Simulation summary

cubic silicon in #227, interstitial potassium atom at a 30° Shockley partial dislocation, Burgers vector 1/6⟨112⟩, line along ⟨110⟩, glide plane (111), core structure: glide set, with its core atoms paired along the line, one defect per 15.4 Å of line | r2SCAN (remark: this method missed its lab check) | binding energy to the dislocation (positive if they attract, charge +1) 3.84 eV
amorphous In2O3, O atom (bonded to 4 In at 2.06 to 2.60 Å), defect-free, quenched sample 4 | r2SCAN (remark: such values missed their lab check; a learned potential made the glass) | quadrupole coupling C_Q of ¹⁷O -1.83 MHz | field-gradient asymmetry η 0.14
breaking of the germanium–germanium bond in GeH(SiH3)2-GeH3 (a molecular model of SiGe) by the OH⁻ ion in water, explicit solvation by 3 extra waters, 1 molar etchant, direct channel, not via an adduct | r²SCAN-D4/SMD//B3LYP-D4 (remark: this method missed its lab check; ωB97M-V's barriers for Ge and SiGe are far above those from measured etch rates) | Gibbs energy barrier at 25 °C (largest rise from the reactants or any minimum reached first) 101.5 kJ/mol | log10 of the Eyring rate per bond in s⁻¹ (25 °C, 1 mol/L of etchant) -5.0
4H-silicon carbide, complex of Al on the Si site and a C interstitial, 4H structure, net charge +1, Cs-symmetric geometry | r2SCAN | bond length C-C (at the defect) 1.254 Å | net spin moment 0 μB
cubic hafnium carbide in #225 | PBEsol on r²SCAN geometries | formation energy (against diamond) -1.00 eV per atom
α-quartz silica in #154, Si interstitial, spin magnetic moments of 0 and 1 μB in charge states +2 and +1, respectively, metastable in charge state +1 | HISS (remark: such values missed their lab check) | vertical emission energy if radiative (electron capture at charge +2) 1.35 eV | vertical photoionization energy (electron release from charge +1) 4.82 eV | vertical emission energy if radiative (hole capture at charge +1) 4.15 eV | vertical photoionization energy (hole release from charge +2) 7.62 eV
m-zirconia, As on the O site, charge +2, spin 1/2, on the O site with 3 Zr at a mean 2.09 Å, about C1 symmetry, nucleus: As with 1 O at 1.90 Å and 3 Zr at 2.58 to 2.86 Å, part of the defect and with the most spin | DD-PBE0 on HSE06 geometries (remark: this charge is never the stable one; the isotropic part lacks core polarization) | isotropic ⁷⁵As hyperfine coupling a 155 MHz | axial ⁷⁵As hyperfine coupling b (A∥ = a + 2b) 207 MHz
CuI(110), reaction Cu(CO)2* + I* → Cu vacancy + CuI(CO)2(g) at a top Cu atom (originally bonded to 3 I), 1.52 nm² cell | RPBE//r²SCAN+rVV10 (remark: not checked against measurements; a state may be metastable; includes a rearrangement of the surface; the vacancy's form may be peculiar to r2SCAN+rVV10) | desorption energy of the etch product 0.16 eV
bare (111)-oriented copper surface, N atom (bonded to 2 H and C, and to Cu of the surface) of intact adsorbed aniline, adsorption density 1.14 nm⁻² | r²SCAN on r²SCAN+rVV10 geometries | Bader charge of N (ground state) -1.27 e | Bader charge of N (with the core hole, counting its charge) -1.32 e | adsorbate's gain of Bader electrons with the core hole (which overstates the charge transfer) 0.49
zinc oxide, N on the O site, chemical potentials referenced to the elemental phases | rev-vdW-DF2 with HSE06 band edges (remark: not checked against measurements) | formation energy with Fermi level in mid gap 4.65 eV | most stable charge with Fermi level in mid gap 0.00 e
a-InGaZnO4 (low density, 5.24 g/cc), Zn atom (bonded to 4 O; to 5 O without the defect; 3.84 Å from the defect) at an O vacancy (charge +2; the missing O was bonded to 2 In and 1 Zn; nearest metals In at 2.0 Å, In at 2.1 Å, Zn at 2.3 Å, Ga at 3.1 Å and Zn at 3.2 Å) | LAK on r²SCAN geometries (remark: such values missed their lab check; a learned potential made the glass; includes a lasting rearrangement of the glass) | quadrupole coupling C_Q of ⁶⁷Zn -29.3 MHz
regular O atom (as a self-trapping site) near the interface of amorphous HfO2 on amorphous In3GaZn2O8, 5.3 Å deep in the a-HfO2 layer measured from interface 2, bonded to 2 Hf | TASK (remark: one site in one model; one charge is only metastable; the glass itself may hold the carrier; the carrier is trapped on other atoms nearby; the same calculation in HSE06 missed its lab check) | transition level above valence band of amorphous In3GaZn2O8 (+1/0) -0.20 eV
cubic ordered In0.75Al0.25As in #215, Cr in an interstitial position, chemically ordered alloy | DD-RSH-CAM | distance from the Cr atom to its nearest neighbour, As (charge +2) 2.58 Å | distance from the Cr atom to its nearest neighbour, As (charge +1) 2.62 Å
AlB2-type magnesium diboride in #191 | r2SCAN (remark: not checked against measurements) | product ρλ of resistivity and mean free path (constant mean free path, along a) 8.58 ×10⁻¹⁶ Ω m² | product ρλ of resistivity and mean free path (constant mean free path, along c) 11.1 ×10⁻¹⁶ Ω m² | product ρλ of resistivity and mean free path (constant mean free path, averaged over directions) 9.27 ×10⁻¹⁶ Ω m²
the reaction IrF6(g) + (CH3)3CNH2(g) → Ir(s) + CH3CCH(g) + HCN(g) + 6 HF(g) | CCSD(T) with measured sublimation enthalpies | reaction enthalpy at 298 K -3.31 eV
gas-phase dissociation ZnCp2 → ZnCp + Cp | PBE0-D3(BJ)//ωB97X-D3(BJ) (remark: not checked against measurements) | bond dissociation energy at 0 K 2.44 eV
gas-phase silyl group transfer between WOCl4 and SiH2Cl2 producing WO(SiHCl2)Cl3 and HCl | r²SCAN-D4//ωB97X-D3(BJ) (ωB97X-V for some structures) (remark: not checked against measurements) | activation enthalpy at 298 K (from separated reactants, singlet path) 129.6 kJ/mol
hexagonal tantalum nitride in #187, freestanding [0001]-oriented nanowire, 1.07 nm in diameter,, modeled as a periodic Ta12N12 cell of 24 atoms | PBEsol + non-self-consistent spin-orbit coupling on rescaled r²SCAN geometries (remark: functionals differ widely on its moments) | density of states at the Fermi level 0.635 states/(eV atom)
an O vacancy with added NH near the interface of Si4O5N2 on Si(001), 0.3 Å into the amorphous Si4O5N2 from interface 1 | TASK (remark: one site in one model; a metastable level in HSE06; the passivant doesn't stay bonded at the defect; its rebonding leaves an atom further out short of a bond; the same calculation in HSE06 missed its lab check) | transition level above valence band of Si (-1/-2) 0.90 eV
amorphous Ta2O5 with 4.7×10¹⁴ OH/cm², MoCl5 adsorbed, simulation cell cross-section 1.27 nm² | r²SCAN+rVV10 (remark: includes a surface proton's move; one patch of a glass that a learned potential made; the slab has a lower form) | shortest distance from the molecule's Mo to the surface's O 1.81 Å | shortest distance from the molecule's Cl to the surface's H 1.95 Å | elongation of the molecule's most stretched Mo-Cl bond on adsorption 10 % | net Bader charge of the adsorbed molecule -0.46 e
amorphous InGaZnO_x (In/Ga/Zn molar ratio 2/1/1), Zn atom (bonded to 4 O; 3.41 Å from the defect) at an O vacancy holding two H (charge 0; as two H on metals; the missing O was bonded to 1 In, 1 Ga and 1 Zn; nearest metals Zn at 1.5 Å, Ga at 2.0 Å, In at 2.2 Å, Ga at 2.8 Å and Zn at 3.7 Å) | r2SCAN (remark: not checked against measurements; a learned potential made the glass; with the core hole its sign may differ) | initial-state Zn 1s binding-energy shift (relative to its element's mean in the defect-free film) 0.15 eV | initial-state Zn 1s binding-energy shift (relative to the same atom without the defect) 0.05 eV
H/Ru(0001) (1 ML, fcc hollow), N atom (in C9H24NO3Si, which has no bond to the surface; bonded to 3 H and C; donating an H bond to O) of reacted (3-aminopropyl)triethoxysilane (turned into C9H24NO3Si (with H from the slab, with no bond to the surface)), adsorption density 0.63 nm⁻² | r²SCAN+rVV10 (remark: other products may be lower) | shortest bond length N-H 1.02 Å | longest bond length N-H 1.05 Å | bond length N-C 1.49 Å | hydrogen-bond length from H to its acceptor (donated to O) 1.76 Å | height above the adsorbate-free surface's top heavy atom 3.1 Å
W on the S sublattice in 2D Janus WSSe (2H, free-standing monolayer) | r²SCAN+rVV10 + SOC (remark: such values missed their lab check) | transition level above valence band (+2/+1) -0.81 eV | transition level below conduction band (+2/+1) 2.39 eV | transition level relative to the vacuum level (+2/+1) -6.24 eV | transition level above valence band (+1/0) 0.42 eV | transition level below conduction band (+1/0) 1.16 eV | transition level relative to the vacuum level (+1/0) -5.01 eV
BN in F-43m, Fe on B's site, in its lowest form at each charge | HSE06 (remark: not checked against measurements) | change in formation energy at a hydrostatic volume change of -1.5% (charge +1, Fermi level at the valence band top) 289 meV | change in formation energy at a hydrostatic volume change of +1.5% (charge +1, Fermi level at the valence band top) -280 meV | change in formation energy at -2% biaxial strain in the (001) plane (charge +1, Fermi level at the valence band top) 705 meV | change in formation energy at +2% biaxial strain in the (001) plane (charge +1, Fermi level at the valence band top) -399 meV | change in formation energy at -1% strain under uniaxial stress along [110] (charge +1, Fermi level at the valence band top) 202 meV | change in formation energy at +1% strain under uniaxial stress along [110] (charge +1, Fermi level at the valence band top) -102 meV